* initially clean Si(100)-p(2×2) (asymmetric dimers) with 1.7 F/nm² added, recoil ejection of SiF from the surface, COM kick to SiF along the outward normal, 3 Si-Si bonds to slab, group's Si at depth 1.51 Å from topmost atom, A_cell = 1.18 nm², T = 0 K: r2SCAN molecular dynamics (remark: this method missed its lab check on differences between elements' cohesive energies; the threshold for a recoil of one of its atoms alone could be quite different) min. recoil energy required for ejection 7.91 eV, threshold recoil energy normalized to the frozen-atom removal energy 1.31
* (100) face of Si0.5Ge0.5 with a dimer reconstruction of 2×1 periodicity and one chemisorbed chlorine per dimer atom, recoil ejection of Cl from the surface, kick 50° from the outward normal at a random open azimuth to the Cl atom, which has 1 Cl-Ge bond to the surface and is outermost, 1.22 nm² cell at 0 K: r2SCAN molecular dynamics (remark: not checked against measurements) min. recoil energy required for ejection 5.08 eV, threshold recoil energy normalized to the frozen-atom removal energy 1.43